Task: estimate the r²SCAN + T-matrix and Boltzmann transport result for Hf$_\text{Mg}$ in rocksalt magnesium oxide (charge +1, 1 unpaired electron, no free-carrier scattering, 1e20 defects/cm³) (remark: this method missed its lab check on dopants that give free carriers; the defect's scattering is probably a little low; leaves out scattering by the defect's spin or reorientation).
Answer: reduction in lattice thermal conductivity at 300 K 38 % and defect-induced thermal resistivity at 300 K 12 m K/kW

Q: What does r²SCAN + T-matrix and Boltzmann transport give for Zn$_\text{i}$ in 4H-silicon carbide (4H polytype, neutral, 1e20 defects/cm³, averaged over directions) (remark: this method missed its lab check)?
A: The reduction in lattice thermal conductivity at 300 K is 64 % and the defect-induced thermal resistivity at 300 K is 4.2 m K/kW.

Q: What does r²SCAN + T-matrix and Boltzmann transport give for F$_\text{Se}$ in zincblende zinc selenide (charge +1, F relaxed off the site, no free-carrier scattering, 1e20 defects/cm³) (remark: this method missed its lab check on dopants that give free carriers; the defect's scattering is probably a little low; rough, as a distortion around the defect is nearly unstable)?
A: The reduction in lattice thermal conductivity at 300 K is 52 % and the defect-induced thermal resistivity at 300 K is 60 m K/kW.

Task: estimate the PBEsol (partly with r²SCAN force constants) + T-matrix and Boltzmann transport result for Se$_\text{O}$ in α-alumina (R$\bar{3}$c) (charge +4, Se relaxed off the site, like an interstitial beside a vacancy, no free-carrier scattering, 1e20 defects/cm³, averaged over directions) (remark: the same calculation in r2SCAN missed its lab check on dopants that give free carriers; the defect's scattering is probably a little low).
Answer: reduction in lattice thermal conductivity at 300 K 41 % and defect-induced thermal resistivity at 300 K 19 m K/kW

Q: What does r²SCAN + T-matrix and Boltzmann transport give for Se$_\text{O}$ in rutile tin dioxide (neutral, Se relaxed off the site, 1e20 defects/cm³, averaged over directions) (remark: this method missed its lab check)?
A: The reduction in lattice thermal conductivity at 300 K is 32 % and the defect-induced thermal resistivity at 300 K is 9.9 m K/kW.

Q: What does r²SCAN + T-matrix and Boltzmann transport give for Ta$_\text{i}$ in zincblende boron phosphide (charge +1, no free-carrier scattering, 1e20 defects/cm³) (remark: this method missed its lab check on dopants that give free carriers)?
A: The reduction in lattice thermal conductivity at 300 K is 84 % and the defect-induced thermal resistivity at 300 K is 11 m K/kW.

Task: estimate the r²SCAN + T-matrix and Boltzmann transport result for W$_\text{Ga}$ in cubic gallium arsenide (neutral, 1 unpaired electron, 1e20 defects/cm³) (remark: this method missed its lab check; leaves out scattering by the defect's spin or reorientation; rough, as the forces aren't linear in the displacement; the force constants are rough; sensitive to a small gap between the defect's levels).
Answer: reduction in lattice thermal conductivity at 300 K 40 % and defect-induced thermal resistivity at 300 K 16 m K/kW

Task: estimate the HSE06 (partly with r²SCAN force constants) + T-matrix and Boltzmann transport result for Si$_\text{N}$ in wurtzite gallium nitride (neutral, 1 unpaired electron, 1e20 defects/cm³, averaged over directions) (remark: the same calculation in r2SCAN missed its lab check; leaves out scattering by the defect's spin or reorientation; the change in the bonds probably reaches beyond the atoms calculated; from a small supercell, whose images affect the defect strongly).
Answer: reduction in lattice thermal conductivity at 300 K 69 % and defect-induced thermal resistivity at 300 K 9.4 m K/kW

Q: What does PBEsol (partly with r²SCAN force constants) + T-matrix and Boltzmann transport give for vanadium replacing silicon in beta-silicon nitride (charge +1, no free-carrier scattering, 1e20 defects/cm³, averaged over directions) (remark: the same calculation in r2SCAN missed its lab check on dopants that give free carriers; the defect's scattering is probably a little low; this method makes the pure crystal's conductivity far too high; a defect's relative effect may be much too large)?
A: The reduction in lattice thermal conductivity at 300 K is 39 %.

Task: estimate the PBEsol (partly with r²SCAN force constants) + T-matrix and Boltzmann transport result for Na$_\text{Ga}$ in zincblende gallium antimonide (charge -2, Na relaxed off the site, like an interstitial beside a vacancy, no free-carrier scattering, 1e20 defects/cm³) (remark: the same calculation in r2SCAN missed its lab check on dopants that give free carriers; the defect's scattering is probably a little low; from a small supercell, whose images affect the defect strongly; the host's gap nearly or wholly closes in this functional).
Answer: reduction in lattice thermal conductivity at 300 K 68 % and defect-induced thermal resistivity at 300 K 71 m K/kW

Q: What does PBEsol (partly with r²SCAN force constants) + T-matrix and Boltzmann transport give for Mn$_\text{Zn}$ in wurtzite zinc oxide (P6$_3$mc) (charge +1, 4 unpaired electrons, no free-carrier scattering, 1e20 defects/cm³, averaged over directions) (remark: the same calculation in r2SCAN missed its lab check on dopants that give free carriers; the defect's scattering is probably a little low; leaves out scattering by the defect's spin or reorientation; from a small supercell, whose images affect the defect strongly; sensitive to a small gap between the defect's levels)?
A: The reduction in lattice thermal conductivity at 300 K is 25 % and the defect-induced thermal resistivity at 300 K is 7.0 m K/kW.

Task: estimate the HSE06 (partly with r²SCAN force constants) + T-matrix and Boltzmann transport result for Ni$_\text{Hf}$ in baddeleyite-type hafnium oxide (charge -2, 2 unpaired electrons, no free-carrier scattering, 1e20 defects/cm³, averaged over directions) (remark: the same calculation in r2SCAN missed its lab check on dopants that give free carriers; the defect's scattering is probably a little low; leaves out scattering by the defect's spin or reorientation; the host's anharmonic force constants fit less well than usual).
Answer: reduction in lattice thermal conductivity at 300 K 14 % and defect-induced thermal resistivity at 300 K 13 m K/kW

Q: What does HSE06 (partly with r²SCAN force constants) + T-matrix and Boltzmann transport give for Mo$_\text{i}$ in c-boron nitride (neutral, 1e20 defects/cm³) (remark: the same calculation in r2SCAN missed its lab check; from a small supercell, whose images affect the defect strongly)?
A: The reduction in lattice thermal conductivity at 300 K is 81 % and the defect-induced thermal resistivity at 300 K is 4.6 m K/kW.

Q: What does HSE06 (partly with r²SCAN force constants) + T-matrix and Boltzmann transport give for N$_\text{i}$ in bixbyite indium oxide (Ia$\bar{3}$) (charge +3, no free-carrier scattering, 1e20 defects/cm³) (remark: the same calculation in r2SCAN missed its lab check on dopants that give free carriers; the defect's scattering is probably a little low; rough, as an atom is too loosely held to be harmonic)?
A: The reduction in lattice thermal conductivity at 300 K is 25 % and the defect-induced thermal resistivity at 300 K is 26 m K/kW.

Q: What does r²SCAN + T-matrix and Boltzmann transport give for Ir on C's site in C (Fd-3m) (charge -1, no free-carrier scattering, 1e20 defects/cm³) (remark: this method missed its lab check on dopants that give free carriers)?
A: The reduction in lattice thermal conductivity at 300 K is 85 % and the defect-induced thermal resistivity at 300 K is 2.5 m K/kW.

Task: estimate the r²SCAN + T-matrix and Boltzmann transport result for C on O's site in monoclinic ZrO2 (P21/c) (threefold O site, charge -2, no free-carrier scattering, 1e20 defects/cm³, averaged over directions) (remark: this method missed its lab check on dopants that give free carriers; the defect's scattering is probably a little low; the host's anharmonic force constants fit less well than usual).
Answer: reduction in lattice thermal conductivity at 300 K 12 % and defect-induced thermal resistivity at 300 K 12 m K/kW